Computed values

1. Nb4Co3Ni3Al2 [Pm]: HSE06 mean atomic volume 13 A^3/atom
2. LaPbO [P4/nmm]: HISS theoretical band gap 0.0 eV